First-principles data

[r2SCAN+DMFT at 600 K with a fixed double counting] trigonal Nb4Mn6AuGa in No. 164, double counting: fixed, bands: r2scan, kelvin: 600: magnetic-ion contribution to the states at the poorer edge of the DMFT gap (0 if there is no gap or a wide band sets it) = 0.00 %
[r2SCAN+DMFT at 600 K with a fixed double counting, paramagnetic] tetragonal NbCo2 in No. 139, double counting: fixed, bands: r2scan, kelvin: 600: DMFT-calculated electronic gap of the paramagnet = 0.0 eV, max. long-lived local moment mz (DMFT, PM phase) = 0.64 μB, largest DMFT instantaneous local moment m_inst along the spin quantisation axis = 1.72 μB; vs measured: NbCo2 (MgCu2 type, Fd-3m): band gap = 0 eV (a metal, no gap)
[r2SCAN+rVV10] orthorhombic MoH2F8 in No. 36: modulus of rigidity = 10 GPa, elastic modulus (E) = 25 GPa
[DFT (r2SCAN)] TaFe2 in Fd-3m: calculated density = 12.07 g/cm3, E_hull (compound itself excluded from the hull) = -6 meV/atom, E_coh = 5.84 eV per atom, electronic density of states at the Fermi level N(EF) = 1.00 per eV per atom
[r2SCAN+rVV10] VCu2Bi in P21/c: volume per atom = 17.4 Å3/atom
[DFT (r2SCAN)] tetragonal Si(BF4)2F2 in No. 119: enthalpy of formation = -3.05 eV per atom
[r2SCAN+rVV10] tetragonal Mg4SnO5 in No. 87: calculated direct band gap = 2.23 eV
[hybrid DFT (HSE06)] triclinic Zn3(PO4)2 (trizinc bis(orthophosphate)) in No. 2: calculated direct band gap = 5.54 eV